Relaxed structures from a DFT study of the ligand transfer F* + AlCl(CH3)2 → CH3* + AlFCl(CH3), which hands CH3 to a top Sr atom (originally bonded to 7 F) on SrF2(111)

They can include metastable forms and reference structures, such as a clean host or a free molecule. Learned potentials proposed many of the starting structures, and made any amorphous part.

A slab (AlC2ClF54H6Sr27), relaxed in r2SCAN+rVV10 with the first 18 atoms held:
91
Lattice="12.2258 0 0 6.1129 10.5879 0 0 0 25" pbc="T T F"
F 2.039 3.528 6.001
F 6.114 3.528 6.001
F 10.19 3.528 6.001
F 4.077 7.057 6.001
F 8.152 7.057 6.001
F 12.227 7.057 6.001
F 6.114 10.587 6.001
F 10.19 10.587 6
F 14.265 10.586 6.001
Sr 4.076 2.352 6.808
Sr 8.152 2.352 6.809
Sr 12.227 2.352 6.809
Sr 6.114 5.881 6.809
Sr 10.189 5.881 6.808
Sr 14.265 5.881 6.809
Sr 8.152 9.41 6.808
Sr 12.227 9.41 6.808
Sr 16.302 9.41 6.809
F 2.039 1.176 7.647
F 6.115 1.175 7.649
F 10.189 1.176 7.649
F 6.115 8.234 7.644
F 10.189 8.233 7.643
F 4.073 4.706 7.663
F 8.152 4.704 7.651
F 12.23 4.706 7.662
F 14.265 8.231 7.659
F 4.076 2.356 9.284
F 8.152 2.353 9.29
F 12.228 2.356 9.284
F 6.11 5.878 9.285
F 10.193 5.878 9.285
F 14.265 5.881 9.297
F 8.152 9.411 9.274
F 12.229 9.407 9.281
F 16.3 9.408 9.282
Sr 2.039 1.176 10.12
Sr 6.113 1.175 10.126
Sr 10.19 1.176 10.125
Sr 8.152 4.704 10.128
Sr 6.118 8.236 10.111
Sr 10.186 8.235 10.11
Sr 14.265 8.227 10.141
Sr 4.066 4.706 10.151
Sr 12.238 4.705 10.151
F 2.039 3.513 10.99
F 6.096 3.538 10.981
F 10.208 3.538 10.981
F 4.09 7.067 10.978
F 8.152 7.058 10.958
F 12.213 7.066 10.978
F 6.114 10.585 10.958
F 10.19 10.585 10.958
F 14.265 10.566 10.97
F 2.039 1.151 12.593
F 6.131 1.173 12.581
F 10.173 1.174 12.582
F 8.152 4.696 12.588
F 6.132 8.242 12.584
F 10.172 8.241 12.584
F 14.265 8.175 12.648
F 4.015 4.746 12.663
F 12.289 4.746 12.664
Sr 8.152 0.005 13.441
Sr 6.116 3.523 13.45
Sr 10.188 3.524 13.449
Sr 4.163 7.107 13.449
Sr 8.152 7.057 13.437
Sr 12.141 7.106 13.45
Sr 6.115 10.586 13.437
Sr 10.189 10.585 13.437
Sr 2.04 3.427 13.501
F 4.113 2.314 14.177
F 12.191 2.315 14.18
F 8.152 2.351 14.24
F 6.145 5.878 14.215
F 10.16 5.878 14.215
F 8.152 9.403 14.23
F 12.22 9.436 14.218
F 16.31 9.438 14.216
F 14.265 5.94 14.393
Al 14.27 6.034 16.185
H 11.679 6.336 16.241
H 4.633 6.365 16.233
H 12.474 7.925 16.262
H 16.045 7.944 16.253
Cl 14.285 3.887 16.582
C 12.554 6.886 16.608
C 15.977 6.906 16.6
H 12.426 6.933 17.695
H 16.106 6.956 17.686

A slab (AlC2ClF54H6Sr27), relaxed in r2SCAN+rVV10 with the first 18 atoms held:
91
Lattice="12.2258 0 0 6.1129 10.5879 0 0 0 25" pbc="T T F"
F 2.039 3.528 6.001
F 6.114 3.528 6.001
F 10.19 3.528 6.001
F 4.077 7.057 6.001
F 8.152 7.057 6.001
F 12.227 7.057 6.001
F 6.114 10.587 6.001
F 10.19 10.587 6
F 14.265 10.586 6.001
Sr 4.076 2.352 6.808
Sr 8.152 2.352 6.809
Sr 12.227 2.352 6.809
Sr 6.114 5.881 6.809
Sr 10.189 5.881 6.808
Sr 14.265 5.881 6.809
Sr 8.152 9.41 6.808
Sr 12.227 9.41 6.808
Sr 16.302 9.41 6.809
F 4.077 4.704 7.644
F 8.152 4.704 7.644
F 6.114 8.234 7.648
F 10.19 8.235 7.649
F 14.264 8.235 7.649
F 2.036 1.177 7.663
F 6.114 1.175 7.65
F 10.193 1.177 7.663
F 12.227 4.702 7.659
F 4.072 2.35 9.285
F 8.156 2.349 9.285
F 12.227 2.352 9.297
F 6.114 5.882 9.275
F 10.191 5.878 9.282
F 14.263 5.879 9.282
F 8.151 9.415 9.284
F 12.227 9.412 9.29
F 16.303 9.415 9.284
Sr 6.114 1.176 10.127
Sr 4.081 4.707 10.111
Sr 8.148 4.706 10.111
Sr 12.227 4.698 10.14
Sr 6.114 8.235 10.121
Sr 10.189 8.235 10.125
Sr 14.266 8.235 10.125
Sr 2.028 1.177 10.151
Sr 10.201 1.176 10.151
F 4.058 0.01 10.98
F 8.17 0.01 10.98
F 2.053 3.538 10.979
F 6.114 3.529 10.959
F 10.176 3.537 10.978
F 12.227 7.037 10.969
F 4.076 7.057 10.959
F 8.153 7.056 10.958
F 6.115 10.572 10.992
F 6.115 1.168 12.589
F 12.227 4.646 12.647
F 4.094 4.713 12.585
F 8.135 4.712 12.585
F 6.115 8.21 12.594
F 10.207 8.231 12.581
F 14.249 8.233 12.581
F 1.977 1.218 12.665
F 10.253 1.217 12.665
Sr 6.114 3.528 13.438
Sr 2.124 3.579 13.449
Sr 10.104 3.577 13.449
Sr 4.078 7.057 13.438
Sr 8.152 7.055 13.437
Sr 12.228 7.064 13.44
Sr 10.192 10.582 13.448
Sr 14.263 10.583 13.449
Sr 6.116 10.485 13.503
F 4.106 2.349 14.216
F 8.122 2.349 14.216
F 6.115 5.874 14.23
F 10.184 5.906 14.219
F 14.274 5.908 14.215
F 8.191 9.372 14.175
F 12.228 9.409 14.24
F 16.267 9.374 14.181
F 12.228 2.412 14.395
Al 12.234 2.506 16.186
H 2.596 2.843 16.234
H 9.644 2.8 16.237
H 10.433 4.391 16.271
H 14.006 4.421 16.259
Cl 12.26 0.359 16.584
C 10.516 3.351 16.611
C 13.94 3.381 16.603
H 10.386 3.39 17.697
H 14.067 3.425 17.689

A slab (CF53H3Sr27), relaxed in r2SCAN+rVV10 with the first 18 atoms held:
84
Lattice="12.2258 0 0 6.1129 10.5879 0 0 0 25" pbc="T T F"
F 2.039 3.528 6.001
F 6.114 3.528 6.001
F 10.19 3.528 6.001
F 4.077 7.057 6.001
F 8.152 7.057 6.001
F 12.227 7.057 6.001
F 6.114 10.587 6.001
F 10.19 10.587 6
F 14.265 10.586 6.001
Sr 4.076 2.352 6.808
Sr 8.152 2.352 6.809
Sr 12.227 2.352 6.809
Sr 6.114 5.881 6.809
Sr 10.189 5.881 6.808
Sr 14.265 5.881 6.809
Sr 8.152 9.41 6.808
Sr 12.227 9.41 6.808
Sr 16.302 9.41 6.809
F 2.039 1.174 7.652
F 6.115 1.176 7.652
F 10.189 1.175 7.654
F 4.077 4.704 7.651
F 8.152 4.704 7.652
F 12.227 4.704 7.65
F 6.114 8.235 7.653
F 10.189 8.234 7.652
F 14.264 8.234 7.651
F 4.077 2.351 9.283
F 8.151 2.352 9.287
F 12.227 2.351 9.284
F 6.115 5.881 9.284
F 10.188 5.882 9.284
F 14.265 5.881 9.282
F 8.152 9.411 9.288
F 12.226 9.412 9.285
F 16.303 9.41 9.284
Sr 2.039 1.175 10.131
Sr 6.115 1.177 10.131
Sr 10.187 1.176 10.131
Sr 4.076 4.705 10.127
Sr 8.152 4.703 10.13
Sr 12.227 4.706 10.126
Sr 6.114 8.234 10.131
Sr 10.189 8.234 10.131
Sr 14.265 8.233 10.127
F 4.082 0.002 10.978
F 12.221 0.003 10.979
F 2.037 3.529 10.97
F 6.111 3.531 10.973
F 10.193 3.531 10.971
F 4.077 7.058 10.972
F 8.151 7.051 10.977
F 12.227 7.058 10.971
F 14.264 10.583 10.973
F 2.041 1.174 12.606
F 6.137 1.19 12.615
F 10.165 1.19 12.614
F 4.072 4.706 12.603
F 8.153 4.679 12.613
F 12.231 4.709 12.602
F 6.116 8.235 12.605
F 10.188 8.234 12.605
F 14.265 8.228 12.603
Sr 2.038 3.529 13.447
Sr 10.205 3.538 13.45
Sr 4.077 7.057 13.45
Sr 12.227 7.058 13.448
Sr 4.079 0 13.452
Sr 12.224 0.001 13.453
Sr 6.101 3.537 13.451
Sr 8.152 7.055 13.451
Sr 14.264 10.568 13.452
F 4.071 2.353 14.247
F 12.231 2.353 14.245
F 6.113 5.885 14.246
F 10.192 5.885 14.247
F 8.152 9.41 14.25
F 12.225 9.406 14.246
F 16.304 9.406 14.247
F 14.264 5.881 14.253
C 8.16 2.348 15.038
H 7.311 1.842 15.539
H 9.034 1.845 15.498
H 8.168 3.336 15.538
